Simulation summary

L12 Ni₃Ge, Au incorporated on the Ni sublattice, Au doping level: 16.7% by DFT (LDA) => density of states within about 0.4 eV of the Fermi energy 0.587 states/eV per atom
Sn₃Au₂Pd (space group R3̄c), Ni incorporated on the Pd sublattice, 1 of 4 replaced by r²SCAN+rVV10 => density of states within about 0.4 eV of the Fermi energy 0.352 states/eV per atom
1T-NbSe2 (space group P-3m1) by r²SCAN+rVV10 => density of states within about 0.4 eV of the Fermi energy 0.529 states/eV per atom
Ba2SrAu6 (space group P-31m), neutral Sr-on-Ba antisite, 27-atom cell by DFT (LDA) (remark: doubtful: the average over energy may be far from the value at the Fermi level itself, and can even change the other way) => density of states within about 0.4 eV of the Fermi energy 0.338 states/eV per atom
Sn₂Ag₂Au₃ (space group C2/m) by DFT-HSE06 => density of states within about 0.4 eV of the Fermi energy 0.264 states/eV per atom
Sc₂PBi (space group P6₃/mmc) by DFT-HSE06 => density of states within about 0.4 eV of the Fermi energy 0.282 states/eV per atom
InPt₄Y₂Ge₃ (space group C222), Ga incorporated on the Ge sublattice (8-fold site), 1 of 9 replaced by DFT-r2SCAN => density of states within about 0.4 eV of the Fermi energy 0.511 states/eV per atom
NbS (space group P3m1), B incorporated on the S sublattice, 1 of 18 replaced by GAM => density of states within about 0.4 eV of the Fermi energy 0.604 states/eV per atom
GaIn₃P₂Sb₂ (space group R3m), neutral In-on-Ga antisite, simulation box of 32 atoms by r²SCAN+D3(BJ) => density of states within about 0.4 eV of the Fermi energy 0.032 states/eV per atom
HfRh2Ag (space group P4/mmm), neutral Ag vacancy, 32-atom cell by DFT-PBEsol => density of states within about 0.4 eV of the Fermi energy 0.875 states/eV per atom
Co₆SrS₈ (space group R3̄), neutral Co vacancy, simulation box of 30 atoms by DFT-HSE06 (remark: doubtful: the average over energy may be far from the value at the Fermi level itself, and can even change the other way) => density of states within about 0.4 eV of the Fermi energy 0.198 states/eV per atom
Ti₂Si (space group I4/mcm) by DFT (LDA) => density of states within about 0.4 eV of the Fermi energy 0.707 states/eV per atom